Computed values

When the initial uptake of (1,3-cyclohexadiene)(p-cymene)ruthenium with no inhibitor on amorphous WO3 surface (4.1 OH nm⁻²) representing the native oxide on W compared with the amorphous SiO2 surface (4.1 OH nm⁻²) (precursor at 10 Pa) is calculated with transition-state theory on HSE06-D3(BJ)//r²SCAN+rVV10 (no better than guessing on published processes) (remark: r2SCAN+rVV10 missed its lab check on sticking probabilities; first steps on ideal surfaces, not a film's selectivity; one patch of a glass that a learned potential made; the limits are for a further step that takes 1 s or no time; the slab has a lower form; this approach missed its lab check on selectivity; uptake on SiO2 may be too low; uptake on oxidised W may be too low), the lower bound on log10 of the oxidized W:SiO2 uptake-rate ratio at 150 °C is -13.4, the lower bound on log10 of the oxidized W:SiO2 uptake-rate ratio at 250 °C is -10.5, the lower bound on log10 of the oxidized W:SiO2 uptake-rate ratio at 350 °C is -8.5, the upper end of the estimated range of log10 of the oxidized W to SiO2 uptake rate ratio at 150 °C is 0.2, the upper end of the estimated range of log10 of the oxidized W to SiO2 uptake rate ratio at 250 °C is 3.0 and the upper end of the estimated range of log10 of the oxidized W to SiO2 uptake rate ratio at 350 °C is 5.0.